Simulation summary

With r2SCAN ΔSCF on r2SCAN+rVV10 geometries, we obtain for a surface W atom (bonded to H and 10 W, and to C of the adsorbate; 0.1 Å above the adsorbate-free surface's top heavy atom; one of 2 alike) beside reacted SiH3(NiPr2) (split into C6H16NSi (on W) and H (on W)) on pristine tungsten (110) substrate (at a coverage of 0.88/nm²) (remark: its lab check passed, but had no case like this; other products may be lower) a W 4f7/2 core-electron binding energy (CEBE) from EF on a scale anchored to one measured line of 31.22 eV, a W 4f7/2 BE shift from the substrate signal of -0.17 eV, a W 4f7/2 initial-state shift vs. the substrate line of -0.08 eV and a final-state relaxation term in BE(W 4f7/2) − BE(substrate W 4f7/2) of -0.09 eV.
Calculations on an O atom (bonded to 3 In and 1 Zn at 1.89 to 2.22 Å) in amorphous In-Ga-Zn oxide (In:Ga:Zn = 2:1:1) (defect-free, quenched sample 5) with LAK on r2SCAN geometries (remark: such values missed their lab check; a learned potential made the glass) yield a NQCC C_Q for ¹⁷O of 1.50 MHz.
Calculations on a Hf atom (bonded to 4 N, and to 2 Al of the surface) of intact adsorbed Hf(NMe2)4 on pristine aluminum (111) substrate (at a coverage of 0.91/nm²) with PBEsol ΔSCF on r2SCAN+rVV10 geometries (remark: not checked against measurements; less sure for a transition metal in a compound) yield a core-level Hf 4f7/2 binding-energy shift (relative to Hf bonded to 4 N in gaseous Hf(NMe2)4, after adding the adsorbate-free surface's work function) of -0.28 eV.
Calculations on a C atom (bonded to H, O and C, and to 2 Ru of the surface) of intact adsorbed MeCHO on bare Ru(0001) (coverage 0.99 per nm²) with PBEsol ΔSCF on r2SCAN+rVV10 geometries (remark: not checked against measurements; at best metastable, as a reacted form is lower) yield a core-level C 1s binding-energy shift (relative to C bonded to H, O and C in gaseous MeCHO, after adding the adsorbate-free surface's work function) of -3.10 eV.
With HSE06, we obtain for F at an interstitial site in monoclinic InGaZnO4 (IGZO) (P2/m) (no cation disorder, net spin moment per supercell 1 μB in charge state 0 and 0 μB in charge state -1) (remark: one vibration describes it poorly; such values missed their lab check) a HR factor, q = 0, starting at the q = -1 geometry of 38, a ħω_eff, charge state q = 0, along the 0/-1 configuration coordinate of 20 meV, a HR factor, q = -1, starting at the q = 0 geometry of 65 and a ħω_eff, charge state q = -1, along the 0/-1 configuration coordinate of 26 meV.
With HSE06 (partly with r2SCAN force constants) + T-matrix and Boltzmann transport, we obtain for Zn at an interstitial site in diamond-cubic germanium (1 × 10²⁰ neutral defects per cubic centimeter) (remark: the same calculation in r2SCAN missed its lab check; from a small supercell, whose images affect the defect strongly) a lattice thermal conductivity κL at 300 K for a boundary mean free path of 20 nm of 6.79 W/m-K, a lattice thermal conductivity κL at 300 K for a boundary mean free path of 100 nm of 12.7 W/m-K and a lattice thermal conductivity κL at 300 K for a boundary mean free path of 1000 nm of 21.2 W/m-K.
With HSE06 on r2SCAN geometries, we obtain for an In atom (bonded to 5 O at 2.16 to 2.36 Å) in amorphous In-Ga-Zn oxide (In:Ga:Zn = 3:1:2) (defect-free, quenched sample 2) (remark: such values missed their lab check, which had only other elements; a learned potential made the glass) a ¹¹⁵In quadrupolar coupling constant C_Q of 129 MHz.
With HSE06, we obtain for Ge on P's site in zinc-blende AlP (F-43m) (charge -1) a Ge-Al bond length (4 nearest Al atoms) of 2.39 Å and a Ge–Al stretching force constant for the 4 nearest Al neighbors of 8.1 eV/Å².